Task: estimate the DFT (PBEsol) result for Sr3Ga2As4 (strontium gallium arsenide) (No. 12).
Answer: enthalpy of formation -0.82 eV atom⁻¹

Task: estimate the r2SCAN meta-GGA result for Fe5B2 (iron boride) (No. 15) (remark: doubtful).
Answer: enthalpy of formation -0.15 eV atom⁻¹

Task: estimate the DFT-LDA result for germanium dioxide (GeO2) (No. 61) (remark: doubtful: it includes the strain energy of another functional's geometry).
Answer: enthalpy of formation -1.87 eV atom⁻¹
Experimentally, GeO2 (hexagonal, P3121) has a formation enthalpy of -551 kJ/mol (298 K).

Q: What does HSE06 hybrid DFT give for Ge3Sc2Se2Te4 (No. 160) (remark: doubtful: it includes the strain energy of another functional's geometry)?
A: The enthalpy of formation is -0.67 eV atom⁻¹.

Q: What does PET-OMat-S (machine-learned potential) give for BaSrPd2Rh4In8 (P2/m)?
A: The enthalpy of formation is -0.41 eV atom⁻¹.

Q: What does DFT-LDA give for the Au-Cu-In compound AuCuIn2 (No. 187) (remark: doubtful: it includes the strain energy of another functional's geometry)?
A: The enthalpy of formation is 0.04 eV atom⁻¹.

Q: What does DFT-LDA give for the Ru-Pt-Ni-Al compound RuPt4NiAl4 (No. 38) (remark: doubtful: it includes the strain energy of another functional's geometry)?
A: The enthalpy of formation is -0.57 eV atom⁻¹.

Task: estimate the SOGGA result for the La-Co-Ga compound La2CoGa10 (No. 139).
Answer: enthalpy of formation -0.52 eV atom⁻¹

Task: estimate the SCAN result for F6InSb (No. 148) (remark: doubtful: it includes the strain energy of another functional's geometry).
Answer: enthalpy of formation -2.54 eV atom⁻¹

Q: What does DFT (PBEsol) give for Hf6SiAs2 (P3)?
A: The enthalpy of formation is -0.80 eV atom⁻¹.

Task: estimate the r2SCAN meta-GGA result for the Sc-Pd-In compound Sc4Pd3In (No. 166).
Answer: enthalpy of formation -0.82 eV atom⁻¹

Q: What does PET-MAD-S 1.6 (machine-learned potential) give for tin selenide (SnSe) (No. 166) (remark: doubtful: it includes the strain energy of another functional's geometry)?
A: The enthalpy of formation is -0.41 eV atom⁻¹.
In the lab, SnSe (Pnma) shows a formation enthalpy of -88.7 kJ/mol, or -0.46 eV/atom (298.15 K).

Q: What does r2SCAN+rVV10 give for the Sr-Pt-Au-Sn compound Sr2Pt3AuSn4 (No. 115) (remark: doubtful: it includes the strain energy of another functional's geometry)?
A: The enthalpy of formation is -0.82 eV atom⁻¹.

Q: What does r2SCAN meta-GGA give for Al5As5SeY (No. 1)?
A: The enthalpy of formation is -0.56 eV atom⁻¹.

Task: estimate the MACE-MPA-0 (machine-learned potential) result for Ta7Cr (Pmmm).
Answer: enthalpy of formation 0.03 eV atom⁻¹

Q: What does r2SCAN+D3(BJ) give for MgZnO2 (magnesium zinc oxide) (No. 8) (remark: doubtful: it includes the strain energy of another functional's geometry)?
A: The enthalpy of formation is -2.32 eV atom⁻¹.